First-principles data

r2SCAN meta-GGA run on 4H-SiC:Be (P63mc, [Be] = 1.3×10²¹ cm⁻³, 2.78% of Si sites), periodic charge-neutral dopants, site bordering 4 C (h), lattice of the undoped crystal from r2SCAN, site point group 3m (remark: not checked against measurements; another form is close in energy, and other methods may prefer it) finished: average relative change in lattice parameter for an unconstrained cell = -0.041 %, c-axis lattice strain upon cell relaxation = 0.110 %, linear strain transverse to c on releasing the cell constraint = -0.117 %, solute lattice expansion coefficient (linear strain per solute number density) = -0.30 Å^3, calculated bandgap shift caused solely by the dopants' lattice strain = -0.012 eV
r2SCAN meta-GGA run on α-Ga2O3 (R-3c) with Si on 6.25% of the Ga sites (2.6×10²¹ cm⁻³), periodic array of neutral dopants, at the undoped r2SCAN lattice (remark: not checked against measurements) finished: average relative change in lattice parameter for an unconstrained cell = 0.083 %, c-axis lattice strain upon cell relaxation = 0.142 %, linear strain transverse to c on releasing the cell constraint = 0.053 %, solute lattice expansion coefficient (linear strain per solute number density) = 0.32 Å^3, calculated bandgap shift caused solely by the dopants' lattice strain = -0.027 eV
r2SCAN meta-GGA run on cubic BN (F-43m) containing 5.3×10²¹ cm⁻³ substitutional Mg on B sites (6.25% site fraction), neutral dopants in a periodic supercell, undoped r2SCAN lattice parameters (remark: not checked against measurements) finished: average relative change in lattice parameter for an unconstrained cell = 1.782 %, solute lattice expansion coefficient (linear strain per solute number density) = 3.35 Å^3, calculated bandgap shift caused solely by the dopants' lattice strain = -0.070 eV